{"compound": "N3 Ti2 V1", "space_group": "I4/mmm, tetragonal", "system": "(001) face, d_slab = 18.8 Å", "method": "r2SCAN+rVV10", "E_vac − EF [eV]": 3.1}
{"compound": "Br1 K1 O3", "space_group": "R3m, rhombohedral", "system": "(11-20) face, d_slab = 5.9 Å", "method": "WC", "E_vac − E_VBM [eV]": 6.6}
{"compound": "Al1 Ge1 Na1", "space_group": "P4/nmm, tetragonal", "system": "(100) face, d_slab = 8.3 Å", "method": "DFT (PBEsol)", "remark": "doubtful", "DOS within ~0.2 eV of EF [states/eV per atom]": 0.118}
{"compound": "Ge-I", "system": "(001) face, H-capped slab of thickness 5.7 Å", "method": "DFT (PBEsol)", "computed direct band gap [eV]": 1.833}
{"compound": "ordered Zr0.5Ti0.5Si2", "space_group": "C2/m, monoclinic", "system": "(110) face, d_slab = 3.5 Å", "method": "DFT (PBE)", "E_vac − EF [eV]": 3.3}
{"compound": "tetragonal YBa2Cu3O6", "space_group": "P4/mmm, tetragonal", "system": "(101) face, d_slab = 7.4 Å", "method": "PW91", "DOS within ~0.2 eV of EF [states/eV per atom]": 0.590}
{"compound": "Co3 Mn1 O4", "space_group": "C2/m, monoclinic", "system": "N on the O site (N_{O}) (4-fold site), 1 out of 12", "method": "HSE06 hybrid DFT", "total spin magnetic moment of the cell [μB]": 33, "maximum local spin moment [μB]": 4.003}
{"compound": "GaAl2Sb3", "space_group": "P3m1", "system": "(11-20) surface, 8.7 Å film", "method": "WC", "E_vac − E_VBM [eV]": 4.7}
{"compound": "ZrGeO4", "space_group": "I-4m2", "system": "(100) surface, 7.7 Å film", "method": "DFT (PBE)", "⟨dNN⟩ [Å]": 1.877, "film thickness (nucleus to nucleus) [Å]": 6.250, "minimum atomic pair distance r_min [Å]": 1.759}
{"compound": "Re1 Ru1", "space_group": "P3m1, trigonal", "system": "Pt on the Ru site (Pt_{Ru}) (site 3 of 5), x_Pt = 20%", "method": "DFT (PBEsol)", "DOS within ~0.4 eV of EF [states/eV per atom]": 0.802}
{"compound": "As2 Cs1 Fe2", "space_group": "I4/mmm, tetragonal", "system": "(101) face, d_slab = 3.6 Å", "method": "DFT (PBE)", "remark": "doubtful: it includes the strain energy of another functional's geometry", "surface energy [J m-2]": 0.7}
{"compound": "hexagonal Laves phase ScFe2", "method": "DFT (PBEsol)", "DOS within ~0.4 eV of EF [states/eV per atom]": 0.951, "spin polarization around the Fermi energy [%]": 2.90, "maximum local spin moment [μB]": 1.477}